First-principles data

amorphous SiO2 with a surface OH density of 4.1 nm⁻², band of the symmetric Si-Cl stretch of Cl bonded to Si (one mode per cell) at the reacting site before the step O-SiHCl2* + H2O → O-SiHCl(OH)* + HCl (earlier: SiHCl3 binds at O-H and loses Cl as HCl), 1.5 nm² surface cell by DFT (PBEsol) (remark: not checked against measurements; one small patch, and a learned potential made the glass; less sure, as it couples to atoms that were held; rough, from few k-points) -> IR intensity per cell summed over both in-plane directions 100 km/mol